First-principles data

reaction Rh(C2H4)2(acac)* → Rh(CH3C(O)CHC(CH2)O)(C2H4)2* + H* on Rh(211) precovered with 1.7 acac per nm², 1.78 nm² cell, acac: acetylacetonate
functional: harmonic transition-state theory on rev-vdW-DF2
remark: this method missed its lab check on clean surfaces' barriers; any barrier to entering the layer is left out; may be too fast, as any rise to the separated fragments isn't counted
log₁₀ of the reaction probability per gas-surface collision at 300 °C, without blocking by the layer: -0.1

an O vacancy near the interface of SiO2 on Si0.75Ge0.25(001) strained to Si, 5.7 Å into the amorphous SiO2 from interface 1, total charge 0, reaction: Si-Si + a free H atom → Si• + H-Si, or a bridge of H
functional: r2SCAN meta-GGA
remark: one path at one site in one model; not checked against measurements
E_TS relative to the isolated neutral site and a free H atom: -0.08 eV
final-state energy vs. neutral site plus a gas-phase H atom: -1.79 eV

α-cristobalite SiO2(101) surface with a single-silanol density of 4.9 nm⁻², reaction O-Mn(EtCp)* + H2S → O-Mn(SH)* + EtCpH (co-reactant's ligand exchange; following O-H* + Mn(EtCp)2 → O-Mn(EtCp)* + EtCpH; the grafted Mn is bonded to one O and one OH of the surface), 1.63 nm² cell
functional: transition-state theory on r²SCAN+rVV10
remark: this method missed its lab check on barriers; the products lie above the transition state
log10 k (s⁻¹) for barrier crossing from the adsorbed state, 300 °C: 8.9
log10 k (s⁻¹) for barrier crossing from the adsorbed state, 400 °C: 9.3

(001)-oriented anatase TiO2 after surface hydroxylation (4.7 × 10¹⁴ terminal OH groups/cm²), O atom (bonded to O and 3 Ti of the surface) of adsorbed atomic O, coverage 0.78 per nm²
functional: r²SCAN on r²SCAN+rVV10 geometries
remark: the real surface's full reconstruction is left out; a bond of the surface opens
Bader charge on O in the ground state: -0.67 e

β-Si3N4(0001) (clean, reconstructed surface), one impact of a neutral 25 eV Ne atom, incident along the normal, aimed at a point 0.1 Å from the highest Si atom, on a line that passes 0.10 Å from Si 0.6 Å below the top and 1.66 Å from N at the top, slab at 0 K, depths below the host's highest atom, negative above it
functional: r²SCAN molecular dynamics
remark: one trajectory, not a mean
total kinetic energy of the slab atoms after 0.8 fs: 0.00 eV
total kinetic energy of the slab atoms after 5 fs: 0.00 eV
total kinetic energy of the slab atoms after 9.3 fs: 0.01 eV
total kinetic energy of the slab atoms after 13.5 fs: 0.25 eV
total kinetic energy of the slab atoms after 17.2 fs: 4.87 eV
total kinetic energy of the slab atoms after 25.2 fs: 12.54 eV

monoclinic ZrO2 (P21/c), Cl on O's site next to Y on Zr's site, charge +1, spin 1/2, on the O site with 3 Zr at a mean 2.09 Å, about C1 symmetry, nucleus: Zr with 6 O at 2.02 to 2.30 Å and 1 Cl at 2.47 Å, 2.3 Å from the atom with the most spin
functional: HSE06 hybrid DFT
remark: this charge is never the stable one; the isotropic part lacks core polarization
axial hyperfine parameter b of ⁹¹Zr (defined by A∥ = a + 2b): -0.38 MHz

beta-Ga2O3 (C2/m), Mg on Ga's site next to Zn on Ga's site, charge -1, spin 1/2, on the Ga site with 4 O at a mean 1.84 Å and the Ga site with 6 O at a mean 2.00 Å, about C1 symmetry, nucleus: Ga with 4 O at 1.81 to 1.88 Å, 1.88 Å from the atom with the most spin
functional: r²SCAN on HSE06 geometries
remark: the isotropic part lacks core polarization; in a test radical the isotropic part was over 25% off the all-electron value
gallium-69 contact hyperfine constant: -77.7 MHz
⁶⁹Ga anisotropic hyperfine parameter b (A∥ = a + 2b): -1.50 MHz

hafnium(IV) oxide (HfO2) (Pca21), Hf-site W, charge +1, spin 1/2, about C1 symmetry, nucleus: Hf with 7 O at 2.03 to 2.26 Å, 3.47 Å from the atom with the most spin
functional: HSE06 hybrid DFT
remark: hardly checked against measurements for such a metal; the electron may be partly the host's own; the isotropic part lacks core polarization
isotropic component of the ¹⁷⁷Hf hyperfine tensor: 12.4 MHz
dipolar ¹⁷⁷Hf hyperfine coupling constant T (A∥ = a_iso + 2T): 0.34 MHz

rutile SnO2, clean (110) surface, ordered monolayer of the sulfonic acid C10H5F17O3S (R-SO3H → RSO3* + H*, R = 1H,1H,2H,2H-perfluorodecyl, H* on a surface anion), 3.11 molecules per nm², 2 per cell
functional: rev-vdW-DF2
remark: not checked against measurements; sensitive to the slab's thickness
average reaction energy per adsorbate (uncoated surface and gas as reference, negative = favourable): -3.15 eV
reaction energy per unit area relative to the uncoated surface and gas-phase molecules (negative = favorable): -9.8 eV/nm²

the gas-phase dissociative electron attachment e⁻ + Co(CO)2(NO)(py) → Co(CO)2(NO)⁻ + pyridine, py: pyridine
functional: B2GP-PLYP-D3(BJ)//ωB97X-D3(BJ)
remark: not checked against measurements
thermodynamic energy threshold E_thr at 0 K: -0.45 eV

aqueous Si-O scission with HF as the etching species (Si(OH)2F-OSiH3 cluster for SiO2), 2 further explicit waters, etchant at 1 mol/L, associative path
functional: PBE0-D3(BJ)/SMD//B3LYP-D4
remark: this method missed its lab check; the change with temperature is unreliable
lg(k/s⁻¹) per bond from Eyring theory at 80 °C and c(etchant) = 1 mol/L: 4.1

hexagonal La2O3 (P-3m1), Si on La's site next to interstitial H, charge +1, spin 1/2, about C1 symmetry, nucleus: Si with 4 O at 1.64 to 1.67 Å, part of the defect, 4.07 Å from the atom with the most spin
functional: HSE06 hybrid DFT
remark: this charge is never the stable one; probably depends on the cell's size; the isotropic part lacks core polarization
²⁹Si isotropic hf coupling (A_xx + A_yy + A_zz)/3: -13.4 MHz
²⁹Si anisotropic hyperfine parameter b (with A∥ = a + 2b): -0.28 MHz

vanadium metal (V) (Im-3m), B–vacancy complex
functional: r2SCAN meta-GGA
remark: not checked against measurements; run without spin, though r2SCAN would give the crystal moments
log₁₀ c_v for 50% B trapping at 100 °C (c_v in vacancies per host atom): -32.1
log₁₀ c_v for 50% B trapping at 400 °C (c_v in vacancies per host atom): -18.0
log₁₀ c_v for 50% B trapping at 800 °C (c_v in vacancies per host atom): -11.5

C2H4 on clean Si0.5Ge0.5(100)-p(2×2) with buckled dimers, coverage 0.82 per nm², intact
functional: r²SCAN+rVV10
remark: this method missed its lab check; one random arrangement of the alloy
adsorption energy, defined as E(adsorbate/surface) − E(surface) − E(free adsorbate): -1.81 eV

hydroxylated α-Al2O3(0001), with 15.3 bridging OH per nm², band of the O-H stretch of OH bonded to two Al (one mode per cell) at the reacting site after the step O-SiMe3* + TiCl4 → O-TiCl3* + SiMe3Cl (earlier: SiMe3(NMe2) binds at O-H and loses NMe2 as HNMe2), 1.4 nm² cell
functional: DFT (PBEsol)
remark: not checked against measurements; the product may have lower forms; rough, from few k-points
IR intensity per cell summed over both in-plane directions: 13 km/mol

bare Ta(110), reaction H2O → OH* + H* (dissociative adsorption), 1.23 nm² cell
functional: RPBE//r²SCAN+rVV10
remark: not checked against measurements
pre-reaction adsorption energy, negative when bound: -0.20 eV
reaction energy relative to the separated reactants: -2.40 eV

4H-SiC (P63mc), P on C's site next to vanadium (V, which isn't a vacancy) on Si's site, in its lowest form at each charge
functional: HSE06 hybrid DFT
remark: not checked against measurements
lowest of the three principal elastic dipole components, charge +2, Fermi level pinned to the VBM (positive = lattice dilation): -0.4 eV
intermediate principal component of the defect elastic dipole in charge state +2, Fermi energy at the valence-band maximum, positive for a defect that expands the host: 25.0 eV
largest eigenvalue of the defect force-dipole tensor at charge +2, with the Fermi level at the valence band edge (positive when the defect expands the lattice): 25.0 eV

NaCl-type Zn0.67Mg0.33O with Sc on 8.33% of cation sites, compensated by 4.17% cation-site vacancies, stress-free, one quasi-random Zn26Mg16Sc4O48 cell
functional: DFT-LDA
remark: the same calculation in r2SCAN+rVV10 missed its lab check
energy relative to the wurtzite phase: -43.0 meV per formula unit

amorphous In-Zn oxide (In:Zn = 2:1), O atom (neighbours In at 2.11 Å (which has 5 O), In at 2.16 Å (5 O), In at 2.19 Å (6 O), In at 2.31 Å (6 O); 2.42 Å from the defect) at an O vacancy (charge 0; the missing O was bonded to 4 In; nearest metals In at 2.0 Å, In at 2.0 Å, In at 2.5 Å, In at 2.6 Å and In at 3.3 Å)
functional: r²SCAN with a full core hole
remark: such values missed their lab check; a learned potential made the glass; it may ionize in a larger cell; includes a lasting rearrangement of the glass
O K-edge NEXAFS onset shift referenced to the same atom without the defect: -0.29 eV
E_centroid(with defect) − E_centroid(without defect) for the same atom's O K-edge absorption: -0.16 eV

(100) surface of silicon, initially bare with p(2×2) buckled dimers, after addition of 13.5 fluorine atoms per square nanometer, one impact of a neutral 25 eV Ne atom, incident along the normal, aimed at a point 0.1 Å from the highest Si atom, on a line that passes 1.30 Å from F 0.8 Å above the top and 1.50 Å from F 0.6 Å above the top, slab at 0 K
functional: PBEsol molecular dynamics
remark: not checked against measurements; one trajectory, not a mean
Ne projectile depth at deepest penetration (from the topmost host atom, positive downward): -1.07 Å
peak recoil energy among slab atoms: 7.94 eV

amorphous In-Ga oxide (In:Ga = 1:2), H atom (neighbours In at 1.72 Å (which has 3 O), In at 2.25 Å (5 O); nearest O at 2.40 and 2.46 Å) at interstitial H (charge -1; as H on metal; nearest metals In at 1.7 Å, In at 2.3 Å, Ga at 3.0 Å, In at 3.1 Å and Ga at 3.1 Å)
functional: HSE06 on r²SCAN geometries
remark: such values missed their lab check, which had only other elements; a learned potential made the glass; usually not the lowest form at this charge
nuclear quadrupole coupling constant C_Q of ²H: 0.062 MHz
electric field gradient asymmetry parameter: 0.28

amorphous GaZnO_x (Ga/Zn = 1/2), O atom (of a hydroxyl; neighbours Zn at 2.04 Å (which has 4 O), Zn at 2.05 Å (4 O), Zn at 2.12 Å (4 O); H at 0.979 Å; 0.98 Å from the defect) at interstitial H (charge +1; as a hydroxyl; nearest metals Zn at 2.3 Å, Zn at 2.4 Å, Ga at 2.5 Å, Zn at 2.5 Å and Zn at 2.5 Å)
functional: LAK with a full core hole on r²SCAN geometries
remark: such values missed their lab check; a learned potential made the glass
O K-edge NEXAFS onset shift referenced to the same atom without the defect: 2.36 eV
E_centroid(with defect) − E_centroid(without defect) for the same atom's O K-edge absorption: 0.78 eV

step Ir(1,3-CHD)* + O* ⟶ Ir(cyclo[CH2CHCHCHCHCH])* + OH* on the (100) surface of Ir, chd: 1,3-cyclohexadiene
functional: RPBE//rev-vdW-DF2
remark: this method puts whole depositions too far uphill
surface reaction energy ΔE, each adsorbate in its own cell: -0.33 eV

rhodium aluminide (RhAl) (Pm-3m), randomly distributed substitutional Ti on Al sites, 11.8 per 100 lattice sites, or 24% of the Al sites, atoms at rest, averaged over directions
functional: LDA + Kubo-Greenwood on PBEsol geometries
residual resistivity ρ_0: 96.7 μΩ cm
ρ_res/c (c = defect concentration): 8.2 μΩ cm per % of sites

dissociation of adsorbed AlH(CH3)2 into adsorbed AlH(CH3) and CH3 on Al-terminated Al3Ta(110) with 5.7 preadsorbed I atoms per nm², 1.4 nm² cell
functional: rev-vdW-DF2
remark: this method missed its lab check on clean surfaces' barriers; the layer rearranges into a higher form than its reference, and a lower one may exist; an adsorbed state may be short-lived; only an estimate, as no saddle converged; further bonds break past the saddle
reverse reaction barrier with respect to separately adsorbed products: 0.03 eV

InGaZnO4, recoiling O atom, layered, Ga/Zn-ordered structure, axes b < a < c, bonded to 1 Ga and 3 In, 182-atom cell at 0 K, kicked along [-1 0.49 -0.37], 60° from pointing at a bonded neighbour, on a line that passes 0.8 Å from the Zn atom 3.7 Å ahead, one trajectory after a recoil of 20.6 eV
functional: HSE06 on r²SCAN geometries
remark: not checked against measurements; may be off, as a trajectory didn't conserve energy well; may depend on the k-points and the cell's size
highest potential energy of any trajectory frame, referenced to the ideal crystal: 16.82 eV

a-In–Ga–Zn–O with cation ratio In:Ga:Zn = 10:1:1, In atom (with a share of the trapped electrons; neighbours O at 2.14, 2.14, 2.17 and 2.20 Å; nearest metal Ga at 2.76 Å; 1.41 Å from the defect) at an O vacancy (charge 0; the missing O was bonded to 2 In, 1 Ga and 1 Zn; nearest metals In at 1.4 Å, Ga at 1.7 Å, In at 2.5 Å, Zn at 2.6 Å and In at 3.5 Å)
functional: r2SCAN meta-GGA
remark: a learned potential made the glass
change in s-orbital occupation in the atomic sphere relative to the same atom in the defect-free structure: 0.10

aqueous-phase ligand exchange between [RuO(OH)4] and C2H5NO2 yielding [RuO3(C2H5NO2)(H2O)] + H2O, ligand, in any protonation state: glycinate
functional: LC-ωPBE-D3(BJ)/SMD//B3LYP-D4 with no outer waters
remark: not checked against measurements, and ωB97M-V/SMD's mean absolute error on binding constants is 9.3 log units
log K at 25 °C: 1.2

CH2OH adsorbed on Ru(0001) precovered with 1.9 (MeCp) per nm², 1.59 nm² cell
functional: optB88-vdW//rev-vdW-DF2
remark: the same calculation in rev-vdW-DF2 missed its lab check on clean surfaces
E_form (ref. CH4(g), H2O(g), H2(g)): 0.84 eV

ordered Mg0.5Zn0.5O (Pmc21), Zn-site P, an ordered alloy, with the pure elements as reservoirs
functional: rev-vdW-DF2 with HSE06 band edges
remark: an unsure finite-size correction; not checked against measurements
midgap formation energy: -1.04 eV
thermodynamically stable charge state at E_F = E_VBM + E_g/2: 3 e

bare AlAs(110), reaction N (adatom) + As (top layer) → N (top layer) + As (adatom) (an adatom's exchange into the top layer), 1.36 nm² cell
functional: HSE06-D3(BJ)//r²SCAN+rVV10
remark: not checked against measurements
E_a,fwd, largest local-minimum-to-saddle rise: 0.27 eV
reverse activation barrier, largest minimum-to-saddle rise: 1.34 eV

pristine In0.5Ga0.5As (110) facet, surface Ga atom (bonded to 3 As, and to Cl of the adsorbate; 0.7 Å below the adsorbate-free surface's top heavy atom) beside intact adsorbed Cl2, coverage 0.69 per nm²
functional: r²SCAN ΔSCF on r²SCAN+rVV10 geometries
remark: its lab check passed, but had no case like this; the alloy is an ordered stand-in; its calibration, in a metal, may not carry over; at best metastable, as a reacted form is lower
Ga 2p3/2 core ionization energy (relative to the vacuum level of the surface with no adsorbate, calibrated using one experimental peak): 1122.05 eV